First-principles data

DFT-HSE06 gives a vacancy–Al defect pair (Va_O–Al_Zn) in monoclinic InGaZnO₄ (IGZO) in P2/m, #10 (cation-ordered structure, O site coordinated by 2 Ga + 2 Zn, average distance 2.03 Å, total magnetic moment 1 μB for q = +2 and 0 μB for q = +1, metastable configuration for q = +2) (remark: one charge is never the lowest (negative U); the pair isn't bound at some charges; from an extrapolated curve; such barriers missed their lab check, and real ones can be far lower) a classical barrier to electron trapping by the defect in charge state +2, from configuration-coordinate curves of 0.02 eV.

HISS gives an interstitial Ti atom (Tiᵢ) in Si (silicon) (spin state with total moment 2 μB for defect charge +2 and 3 μB for defect charge +1) (remark: this level is far from its measurements; from an extrapolated curve; such barriers missed their lab check, and real ones can be far lower) a classical barrier for hole capture at charge state +1 (configuration-coordinate diagram) of 0.29 eV.

HISS predicts that interstitial Cu in monoclinic HfO2 in P21/c (net spin 0 μB at charge +1 and 1 μB at charge 0) (remark: one charge is never the lowest (negative U); from an extrapolated curve; such barriers missed their lab check, and real ones can be far lower) has a classical barrier to electron trapping by the defect in charge state +1, from configuration-coordinate curves of 0.03 eV and an electron capture barrier from Marcus theory (initial charge state +1) of 0.04 eV.

HISS predicts that a H–Li defect pair (Hᵢ–Li_Ga) in GaN (gallium nitride) (spin state with total moment 2 μB for defect charge +1 and 1 μB for defect charge 0) (remark: from an extrapolated curve; such barriers missed their lab check, and real ones can be far lower) has a classical barrier to electron trapping by the defect in charge state +1, from configuration-coordinate curves of 2.09 eV.

HISS predicts that a Sc atom occupying a Si lattice site (Sc_Si) in beta-silicon nitride (spin state with total moment 1 μB for defect charge 0 and 0 μB for defect charge -1) (remark: from an extrapolated curve; such barriers missed their lab check, and real ones can be far lower) has a classical barrier for hole capture at charge state -1 (configuration-coordinate diagram) of 0.01 eV.

DFT-r2SCAN gives a Mo atom occupying a Zr lattice site (Mo_Zr) in monoclinic zirconia in P2₁/c, #14 (spin state with total moment 0 μB for defect charge +2 and 1 μB for defect charge +1) (remark: the host also self-traps holes; such barriers missed their lab check, and real ones can be far lower) a classical barrier for hole capture at charge state +1 (configuration-coordinate diagram) of 0.24 eV and a Marcus hole-capture barrier, q = +1 of 0.18 eV.

DFT-HSE06 predicts that a vacancy of O in alpha-quartz SiO2 in P3221 (net spin 0 μB at charge +2 and 1 μB at charge +1) (remark: one charge is never the lowest (negative U); the carrier changes its orbital on the way; one vibration describes it poorly; such barriers missed their lab check, and real ones can be far lower) has a classical barrier for hole capture at charge state +1 (configuration-coordinate diagram) of 0.18 eV and a Marcus hole-capture barrier, q = +1 of 0.05 eV.

DD-r²SCAN gives a vacancy–As defect pair (Va_C–As_Si) in 4H-silicon carbide (hk configuration, Si(h) and C(k) sites, total magnetic moment 1 μ_B for q = 0 and 0 μ_B for q = -1) (remark: such barriers missed their lab check, and real ones can be far lower) a classical barrier to electron trapping by the defect in charge state 0, from configuration-coordinate curves of 0.18 eV, an electron capture barrier from Marcus theory (initial charge state 0) of 0.05 eV and a Marcus hole-capture barrier, q = -1 of 1.81 eV.

HISS gives a vanadium atom occupying an In lattice site in bixbyite indium oxide in Ia3̄, #206 (In site surrounded by 6 O atoms averaging 2.19 Å away, m_tot(q = +2) = 0 μB, m_tot(q = +1) = 1 μB) (remark: the host also self-traps holes; such barriers missed their lab check, and real ones can be far lower) a classical barrier for hole capture at charge state +1 (configuration-coordinate diagram) of 0.05 eV and a Marcus hole-capture barrier, q = +1 of 0.02 eV.

HISS gives a W atom occupying a Ga lattice site (W_Ga) in beta-gallium oxide in C2/m, #12 (Ga site surrounded by 6 O atoms averaging 2.00 Å away, m_tot(q = +3) = 0 μB, m_tot(q = +2) = 1 μB) (remark: the host also self-traps holes; such barriers missed their lab check, and real ones can be far lower) a classical barrier for hole capture at charge state +2 (configuration-coordinate diagram) of 0.32 eV and a Marcus hole-capture barrier, q = +2 of 0.26 eV.